Calculated properties

cubic ZnS(110) with a NbIr$_{3}$(110) overlayer was studied in r2SCAN+rVV10, where its shortest distance across equals 2.24 Å and its interface dipole equals -0.0687 eV.